First-principles data

Formula, Symmetry, System, Method, Work function [eV]
CrNiP2Sr, I-4m2, "(100) facet, 3.8 Å slab", optB86b-vdW+SOC, 4.3